{"compound": "CsSrCO3F", "space_group": "P-6m2", "system": "-3% biaxial strain in (11-20), no Poisson relaxation", "method": "HSE", "average nearest-neighbor distance [Å]": 1.842, "minimum first-shell coordination distance d_min of Sr [Å]": 2.403, "maximum first-shell bond length around strontium [Å]": 2.707}